Computed values

LAK gives Cd₄Zn₂SeS₃Te₂ [C2, no. 5] (-4.5% biaxial strain in the (001) plane) a computed energy gap of 1.43 eV.